Ni7VGe2 (I4/mmm, #139), at 6 gigapascals by AM05 => density of states within about 0.2 eV of the Fermi level 0.414 states/eV per atom
Zn2SrK2Se3S (P1, #1), ordering with P1 symmetry, 41% of pairs unlike by hybrid DFT (HSE06) => density 3.686 g/cm³, mean distance to the nearest neighbour 2.693 Å, lattice constant a 8.215 Å, lattice constant b 8.323 Å, lattice constant c 8.380 Å